| compound | case | functional | remark | TS energy shift, covered minus clean surface, gas-referenced [eV] |
|---|---|---|---|---|
| Mo(CH2CHCHCH2)3* → Mo(CH2CHCHCH2)2(CH2CHCCH2)* + H* on Mo(110) precovered with 11.4 H/nm² | slab area 1.75 × 10⁻¹⁴ cm² per cell | RPBE//rev-vdW-DF2 | the clean surface was searched harder than the layer | 3.16 |
| reaction HCOOH* → HCO* + OH* on Ru(10-15) precovered with 1.8 PhEt per nm² | 1.69 nm² cell, PhEt: ethylbenzene | optB88-vdW//rev-vdW-DF2 | the same calculation in rev-vdW-DF2 missed its lab check on clean surfaces' barriers; the clean surface's cell may differ in width | -0.14 |
| reaction CO2* → CO* + O* on Rh(211) precovered with 9.4 CO per nm² | slab area 1.07 × 10⁻¹⁴ cm² per cell | rev-vdW-DF2 | this method missed its lab check on clean surfaces' barriers; it binds differently on the clean surface | 1.21 |
| reaction N2H4* + Cl* → NH2NH* + HCl* on Ir(111) precovered with 7.8 Cl per nm² | slab area 1.03 × 10⁻¹⁴ cm² per cell | rev-vdW-DF2 | this method missed its lab check on clean surfaces' barriers; the barrier may be too high, as the path starts above the reactants' lowest state; the layer rearranges into a higher form than its reference, and a lower one may exist; the search may have missed a lower arrangement of the layer; it binds differently on the clean surface | 0.33 |